compound, system, method, density of states within about 0.4 eV of the Fermi level [states/eV per atom], energy relative to the unstrained cell [meV/atom], "mean in-plane stress, positive in tension [GPa]"
linnaeite (Co3S4), +0.5% isotropic strain within the (001) plane, PBE, 0.676, 0.353, 0.974